Calculated properties

* vacancy-compensated Y-doped Pca2₁ Hf0.5Zr0.5O2, Y on 12.5% of cation sites and vacancies on 3.12% of O sites, (001) film at -2% biaxial strain, one quasi-random Hf14Zr14Y4O62 cell, lowest unconstrained path found for polarization reversal in 32 formula units: r2SCAN+rVV10 (remark: not checked against measurements) switching barrier 51.9 meV per formula unit
* Al2SiO5-on-GaN heterostructure with (0001) substrate orientation, added Cl atom (bonded to 1 Ga at 2.19 Å and 1 Al at 2.58 Å with an angle of 138°; 0.9 Å into the amorphous Al2SiO5 from the interface at the Ga face (0001) of GaN) at a Ga dangling bond (backed by three N) with added Cl (charge 0; 0.1 Å into the GaN from the interface at the Ga face (0001) of GaN) in a stack: PBEsol ΔSCF on HSE06 geometries (remark: atoms' shifts narrowly missed their lab check; one small model of the interface; includes a wider rearrangement of the stack) core-level Cl 2p3/2 binding energy (from the valence band maximum of GaN, calibrated to one measured line) 197.40 eV
* gaseous Al(SH)3, name: tris(sulfanyl)aluminium: binary-encounter-Bethe (BEB) theory on G0W0 levels//ωB97X-D3(BJ) (remark: not checked against measurements) electron-impact ionization rate coefficient (Maxwellian electrons, kT = 2 eV) 5.1e-16 m³/s, electron-impact ionization rate coefficient (Maxwellian electrons, kT = 3 eV) 4.2e-15 m³/s, electron-impact ionization rate coefficient (Maxwellian electrons, kT = 5 eV) 2.6e-14 m³/s, electron-impact ionization rate coefficient (Maxwellian electrons, kT = 10 eV) 1.3e-13 m³/s
* hydroxylated monoclinic ZrO2(-111), with 4.5 bridging OH per nm², ordered monolayer of the aminosilane C8H21NSi (O-H* + R-SiMe2(NMe2) → O-SiMe2R* + HNMe2, R = butyl), 2.25 molecules per nm², 1 per cell: r2SCAN+rVV10 on rev-vdW-DF2 geometries (remark: this kind of calculation missed its lab check; such changes were mostly too negative; includes a rearrangement of the surface) change in work function on coating (the step in the vacuum level, with no band bending) 0.17 eV
* monoclinic Ga2O3, complex of a Li-for-Ga substitution and a N-for-O substitution, charge +3, at a 4-fold site of Ga and a 3-fold site of O, C1 symmetry, local vibrational mode: the 3rd highest of 3: PBEsol at r2SCAN's lattice (remark: its lab check passed, but had no case like this; may lie within the host's longitudinal optical band) harmonic wavenumber 804 cm-1
* reaction TiCpNCl3* → TiCpCl3* + N* on N/Ti-terminated TiN(100): harmonic transition-state theory on optB88-vdW//rev-vdW-DF2 (remark: the same calculation in rev-vdW-DF2 missed its lab check on barriers; no saddle was found on the path) log10 of the forward rate constant in s⁻¹ (200 °C) -15.9, log10 of the forward rate constant in s⁻¹ (300 °C) -10.8, log10 of the forward rate constant in s⁻¹ (400 °C) -7.1
* H at the Σ3 (112)[1-10] symmetric tilt grain boundary (coherent twin) in bcc W, interstitial, 2.71 solute atoms per nm²: DFT-r2SCAN shortest H-W distance 1.96 Å, Bader charge of the H solute -0.49 e, expansion normal to the boundary, relative to the clean one 0.03 Å
* H-passivated Si0.5Ge0.5(100)-2×1 (one H on every dimer atom) after an uptake of 3.3 HCl/nm², recoil ejection of H from the surface, kick along the outward normal to the H atom, which has 1 H-Ge bond to the surface and lies 2.10 Å below the highest atom, 1.22 nm² cell at 0 K, one trajectory after a recoil of 3.337 eV: r2SCAN molecular dynamics kinetic energy of the H along the normal (at 2.26 fs) 2.31 eV, kinetic energy of the H along the normal (at 5.26 fs) 1.00 eV, kinetic energy of the H along the normal (at 9.77 fs) 0.45 eV, kinetic energy of the H along the normal (at 16.15 fs) 0.23 eV, kinetic energy of the H along the normal (at 24.37 fs) 0.14 eV
* amorphous form of In2O3, In atom (bonded to 5 O at 2.07 to 2.22 Å), defect-free, quenched sample 5: LAK on r2SCAN geometries (remark: such values missed their lab check, which had only other elements; a learned potential made the glass) quadrupole coupling C_Q of ¹¹⁵In 120 MHz
* bare (110)-oriented Mo, band of the skeletal bend at CH bonded to two C and two Mo (2 modes per cell) at the reacting site after the step RuCp2 → Ru(C5H5)* + C5H5*, 1.1 nm² cell: r2SCAN+rVV10 (remark: such values missed their lab check in r2SCAN+rVV10; the product may have lower forms) harmonic wavenumber (intensity-weighted mean) 570 cm-1, harmonic wavenumber with D in place of H 498 cm-1
* gas-phase electron-impact dissociative ionization Co(SiH3)(CO)4 + e⁻ → Co(SiH3)(CO)3⁺ (rearranged) + CO + 2e⁻: ωB97M-V//ωB97X-D3(BJ) (remark: not checked against measurements; far from the other functionals; the double hybrid and the other functionals disagree) thermochemical threshold energy at 0 K 8.52 eV
* Al2O3-on-GaN heterostructure with (0001) substrate orientation, N atom (bonded to 4 Ga at 1.94 to 2.06 Å; 2.3 Å from the defect's centre; 1.4 Å into the GaN from the interface at the Ga face (0001) of GaN) at interstitial H (charge -1; 2.7 Å into the GaN from the interface at the Ga face (0001) of GaN) in a stack: PBEsol ΔSCF on HSE06 geometries (remark: atoms' shifts narrowly missed their lab check; one small model of the interface; the glass has partly ordered) core-level N 1s binding-energy shift (relative to the mean line inside the GaN without the defect) -0.46 eV, initial-state part of the N 1s shift (relative to the mean line inside the GaN without the defect) -0.40 eV, final-state (screening) part of the N 1s shift (relative to the mean line inside the GaN without the defect) -0.06 eV
* (111) face of silicon whose topmost atoms each carry a single hydrogen atom, surface Si atom (bonded to 3 Si, and to Br of the adsorbate; 0.1 Å below the adsorbate-free surface's top heavy atom) beside reacted Br2 (split into 2 × Br (on Si)), coverage 0.87 per nm²: r2SCAN+rVV10 (remark: other products may be lower) shortest bond length Si-Si 2.33 Å, longest bond length Si-Si 2.34 Å, bond length Si-Br (to the adsorbate) 2.25 Å
* HfZrO4 (Pc), Cr on Hf's site, net spin 2 μB at charge 0 and 3 μB at charge -1: DD-r2SCAN (remark: such values missed their lab check) emission width at 0 K (electron capture at charge 0) 0.64 eV
* unsaturated bond on a Ge atom bonded to three other Ge atoms, close to the interface of GeO2 on Ge(111), 1.0 Å into the Ge from interface 1, total charge 0, reaction: Ge• + H2 → Ge-H + H: DFT-r2SCAN (remark: one path at one site in one model; the released atom ends up bonded, not free; may include a change elsewhere in the stack; the reactants have a lower arrangement; only H's modes are counted; not checked against measurements) zero-point correction to the forward barrier (with hydrogen) -0.106 eV, zero-point correction to the forward barrier (with deuterium) -0.075 eV, zero-point correction to the reverse barrier (with hydrogen) -0.110 eV, zero-point correction to the reverse barrier (with deuterium) -0.078 eV, zero-point correction to the reaction energy (with hydrogen) 0.004 eV, zero-point correction to the reaction energy (with deuterium) 0.003 eV
* reaction Rh(acac)(cod)* → Rh(cod)* + acac* on Rh(211) precovered with 11.2 B per nm², 1.78 nm² cell, acac: acetylacetonate, cod: 1,5-cyclooctadiene: harmonic transition-state theory on RPBE//rev-vdW-DF2 (remark: the surface itself rearranges; may be too fast, as any rise to the separated fragments isn't counted; the reactant is unbound in this method, so this means little) log10 of the forward rate constant in s⁻¹ (200 °C) 10.6, log10 of the forward rate constant in s⁻¹ (300 °C) 11.1, log10 of the forward rate constant in s⁻¹ (400 °C) 11.4
* adsorbed CH3N(CH2)CH3 → adsorbed CH3N(CH2)CH2 + adsorbed H on η2-CuAl(001) with Al/Cu termination, lattice axes labelled so that b < c < a: optB88-vdW//rev-vdW-DF2 (remark: the same calculation in rev-vdW-DF2 missed its lab check) activation barrier from the adsorbed reactant 1.49 eV
* hexagonal NbB2 (P6/mmm), Al diffusing by the vacancy mechanism, on Nb's site, paired with a vacancy of Nb: RPBE on r2SCAN geometries (remark: not checked against measurements) solute-vacancy binding energy (positive if they attract) 0.04 eV
* P63mc phase of InN incorporating 2.0×10²¹ Si atoms per cm³ in place of 6.25% of its In atoms, periodic array of neutral dopants, at the undoped r2SCAN lattice, no spin-orbit coupling: HSE06 on r2SCAN geometries (remark: this method missed its lab check) optical effective mass along c (undoped host with as many electrons in rigid bands) 0.496 m_e, optical effective mass perpendicular to c (undoped host with as many electrons in rigid bands) 0.536 m_e
* sphalerite-type AlN with Ga and La occupying 16.7% and 16.7% of the cation sublattice, respectively, stress-free, one quasi-random Al32Ga8La8N48 cell: DFT-PBEsol (remark: not checked against measurements) lattice constant a 4.577 Å
* GaN, complex of a Ca-for-Ga substitution and a vacant Ga site, net spin 0 μB at charge 0 and 1 μB at charge -1: DFT-r2SCAN (remark: a lower electronic state was found; such energies were too low in their lab check) vertical emission energy if radiative (electron capture at charge 0) 0.33 eV, vertical photoionization energy (electron release from charge -1) 1.96 eV, vertical emission energy if radiative (hole capture at charge -1) 0.41 eV, vertical photoionization energy (hole release from charge 0) 2.04 eV
* clean InAs(110), reaction GaCl(g) → GaCl* (adsorption of a growth species), 1.57 nm² cell: HSE06-D3(BJ)//r2SCAN+rVV10 (remark: not checked against measurements) adsorption energy (negative if bound) -1.47 eV
* a parallel bilayer of MoSi2N4 in AbBcBbA BcCaCcB stacking, at -4% biaxial strain, sites lettered from the bottom, anions in capitals: HSE06-D3(BJ) on r2SCAN+rVV10 geometries (remark: not checked against measurements) electrostatic potential step (vacuum above minus below) 78.5 mV
* ZnO, Co-for-Zn substitution, neutral, 3 unpaired electrons, 1e20 defects/cm³, averaged over directions: PBEsol (partly with r2SCAN force constants) + T-matrix and Boltzmann transport (remark: the same calculation in r2SCAN missed its lab check; leaves out scattering by the defect's spin or reorientation; the change in the bonds probably reaches beyond the atoms calculated; sensitive to a small gap between the defect's levels) lattice thermal conductivity at 300 K (free paths limited by boundaries to 20 nm) 10.2 W/(m K), lattice thermal conductivity at 300 K (free paths limited by boundaries to 100 nm) 20.1 W/(m K), lattice thermal conductivity at 300 K (free paths limited by boundaries to 1000 nm) 33.6 W/(m K)
* gas-phase protolysis Pt(CH3)3Cp + CH3SH → Pt(CH3S)(CH3)2Cp + CH4: transition-state theory with Eckart tunneling on ωB97M-V//ωB97X-D3(BJ) (remark: this method missed its lab check on rates) log10 of the rate constant in cm³ molecule⁻¹ s⁻¹ (100 °C, high-pressure limit) -35.5, log10 of the rate constant in cm³ molecule⁻¹ s⁻¹ (200 °C, high-pressure limit) -31.2, log10 of the rate constant in cm³ molecule⁻¹ s⁻¹ (300 °C, high-pressure limit) -28.3, log10 of the rate constant in cm³ molecule⁻¹ s⁻¹ (400 °C, high-pressure limit) -26.3
* zinc-blende ZnSe (F-43m), Al on Zn's site next to a vacancy of Zn, charge -1, Cs symmetry: DFT-r2SCAN mean distance from Al to 4 Se neighbours (for the defect's Al, 64-site cell, one k-point) 2.412 Å, net spin moment 0 μB
* tetragonal Ti2N (P4_2/mnm), interstitial Ar (Ar_{i}) diffusion, in the slowest direction, within the (001) plane: r2SCAN+rVV10 + harmonic transition-state theory on rescaled r2SCAN geometries and vibrations (remark: not checked against measurements; one saddle of the network is mostly a move of host atoms, with an assumed prefactor; in at least one functional the barrier is too small to resolve; rough, as the barrier is comparable to kT) log10 of the diffusivity in m²/s (100 °C) -41.7, log10 of the diffusivity in m²/s (400 °C) -26.1, log10 of the diffusivity in m²/s (800 °C) -18.9, activation energy of diffusion (Arrhenius slope at 400 °C) 2.59 eV, log10 of the diffusion prefactor D0 in m²/s (400 °C) -6.7
* A-type La2O3, complex of a Hf-for-La substitution and interstitial O, charge 0, spin 1/2, about Cs symmetry, nucleus: La with 7 O at 2.28 to 2.78 Å, 5.49 Å from the atom with the most spin: r2SCAN on HSE06 geometries (remark: this charge is never the stable one) net spin on the atom (in its Voronoi cell) 0.001 electrons
* gas-phase reaction Hf(OH)(OMe)3 → Hf(OMe)3 + OH: a collision-limit estimate on ωB97M-V//PBE0-D3(BJ) (remark: not checked against measurements) log10 of an upper bound on the high-pressure rate constant in s⁻¹ (200 °C) -41.8, log10 of an upper bound on the high-pressure rate constant in s⁻¹ (300 °C) -31.4, log10 of an upper bound on the high-pressure rate constant in s⁻¹ (400 °C) -24.1
* *CCHCHCHCHC → *CCHCHCHCC + *H over Pt(111): rev-vdW-DF2 C-H distance in the transition state (breaking bond) 1.44 Å, magnitude of the transition state's imaginary frequency (rigid slab) 991 cm-1, net Bader charge on the adsorbate in the transition state -0.26 e, zero-point correction to the forward barrier -0.21 eV
* cubic GaSb (F-43m), in tension along [111], other stresses relaxed: DFT-r2SCAN volume change (at 1% tensile strain) 0.6 %, volume change (at 2.5% tensile strain) 1.7 %, volume change (at 5% tensile strain) 3.5 %, volume change (at 7.5% tensile strain) 5.3 %, volume change (at 10% tensile strain) 7.3 %, volume change (at 12.5% tensile strain) 9.5 %
* 4H-SiC (P6_3mc), complex of a vanadium-for-Si substitution and interstitial C, in its lowest form at each charge: DFT-r2SCAN (remark: the spin is unsure; not checked against measurements) relaxation volume (charge +1, Fermi level at the valence band top) 12.8 Å³, relaxation volume (charge +1, Fermi level at the conduction band bottom) 13.1 Å³, slope of the formation energy with tensile biaxial strain in the (001) plane (charge +1, Fermi level at the valence band top) -302 meV/%, slope of the formation energy with tensile strain under uniaxial stress along [100] (charge +1, Fermi level at the valence band top) -121 meV/%